1. amorphous HfO2 with 6.7 OH per nm², reaction O-H* + Hf(OtBu)4 → O-Hf(OtBu)3* + tBuOH (Hf(OtBu)4 = tetrakis(tert-butoxo)hafnium), 2.39 nm² cell: r2SCAN+rVV10 (remark: one patch of a glass that a learned potential made) d_TS(H–O) of the bond formed in the reaction 1.22 Å, d_TS(Hf–O) of the bond formed in the reaction 2.18 Å, O–H separation at the saddle point for the bond that breaks 1.21 Å, Hf–O separation at the saddle point for the bond that breaks 2.81 Å, lower bound on the saddle-point imaginary frequency 642 cm-1, ΔZPE‡ relative to the separated reactants 0.06 eV
2. amorphous Si3N4 with 4.3×10¹⁴ cm⁻² NH2 and 4.3×10¹⁴ cm⁻² NH, reaction C2H3O2* + H2O → AcOH + OH* at a full inhibitor layer of acetic acid (bound by AcOH + NH2* → C2H3O2* + NH3; 4.3 per nm²), simulation cell cross-section 1.16 nm²: r2SCAN+rVV10 (remark: one patch of a glass that a learned potential made; the saddle covers only part of the step; the slab has a lower form; the top comes before the co-reactant splits) d_TS(H–O) of the bond formed in the reaction 1.64 Å, d_TS(O–Si) of the bond formed in the reaction 2.34 Å, O–H separation at the saddle point for the bond that breaks 0.99 Å, O–Si separation at the saddle point for the bond that breaks 1.71 Å, lower bound on the saddle-point imaginary frequency 116 cm-1, ΔZPE‡ relative to the separated reactants 0.12 eV
3. methylated amorphous SiO2 with 2.8 Si-CH3/nm² and 1.4 OH/nm² (model of SiOCH), reaction C2H3O2* + H* → AcOH at a full inhibitor layer of acetic acid (bound by AcOH + OH* → C2H3O2* + H2O; 0.7 per nm²), simulation cell cross-section 1.45 nm²: r2SCAN+rVV10 (remark: one patch of a glass that a learned potential made; the saddle may be that of another motion; the slab may have a lower form) d_TS(H–O) of the bond formed in the reaction 2.37 Å, d_TS(O–Si) of the bond formed in the reaction 3.66 Å, O–H separation at the saddle point for the bond that breaks 0.96 Å, O–Si separation at the saddle point for the bond that breaks 2.04 Å, lower bound on the saddle-point imaginary frequency 164 cm-1, ZPE correction to the barrier -0.03 eV
4. Mo(110) with a 0.5 ML p(2×1) O overlayer in threefold hollow sites, reaction H2O → OH* + H* (dissociative adsorption), periodic surface cell, 1.12 nm²: r2SCAN+rVV10 R(H-O) in the transition-state geometry, bond broken 1.18 Å, lower bound on the imaginary mode frequency at the first-order saddle point 976 cm-1
5. hydroxylated anatase TiO2(001), with 4.7 terminal OH per nm², reaction OH* + aniline → NHPh* + H2O (surface group's replacement), 1.28 nm² cell: r2SCAN+rVV10 transition-state interatomic distance of the H–O bond made in the reaction 1.14 Å, transition-state interatomic distance of the Ti–N bond made in the reaction 2.04 Å, R(N-H) in the transition-state geometry, bond broken 1.37 Å, R(Ti-O) in the transition-state geometry, bond broken 2.46 Å, lower bound on the imaginary mode frequency at the first-order saddle point 625 cm-1
6. amorphous Ta2O5 with 4.7 OH/nm², reaction EtOH → OEt* + H* (by O-H scission; EtOH = ethanol), simulation cell cross-section 1.27 nm²: r2SCAN+rVV10 (remark: one patch of a glass that a learned potential made; the slab has a lower form) d_TS(H–O) of the bond formed in the reaction 1.22 Å, d_TS(O–Ta) of the bond formed in the reaction 2.08 Å, O–H separation at the saddle point for the bond that breaks 1.20 Å, lower bound on the saddle-point imaginary frequency 1020 cm-1
7. W(110) with a (2×1) overlayer of 0.5 ML O in threefold hollow sites, reaction aniline → NHPh* + H* (by N-H scission, with the H going to the surface's O), simulation cell cross-section 1.13 nm²: r2SCAN+rVV10 d_TS(H–O) of the bond formed in the reaction 1.08 Å, N–H separation at the saddle point for the bond that breaks 1.47 Å, lower bound on the saddle-point imaginary frequency 233 cm-1
8. hydroxylated monoclinic ZrO2(-111), with 4.5 bridging OH per nm², reaction O-H* + butanal → O-(butanal·H)*, 1.33 nm² cell: r2SCAN+rVV10 d_TS(H–O) of the bond formed in the reaction 1.17 Å, d_TS(C–O) of the bond formed in the reaction 1.45 Å, O–H separation at the saddle point for the bond that breaks 1.24 Å, lower bound on the saddle-point imaginary frequency 659 cm-1
9. hydroxylated (0001) surface of wurtzite-type ZnO, bearing 5.6 bridging OH groups per square nanometre, reaction OH* + aniline → NHPh* + H2O (surface group's replacement), periodic surface cell, 1.08 nm²: r2SCAN+rVV10 (remark: the polar slab has an unscreened field) transition-state interatomic distance of the H–O bond made in the reaction 1.18 Å, transition-state interatomic distance of the Zn–N bond made in the reaction 2.01 Å, R(N-H) in the transition-state geometry, bond broken 1.34 Å, TS bond length r(Zn–O), shortest of 3 bonds broken in the reaction 1.98 Å, TS bond length r(Zn–O), longest of 3 bonds broken in the reaction 3.36 Å, lower bound on the imaginary mode frequency at the first-order saddle point 519 cm-1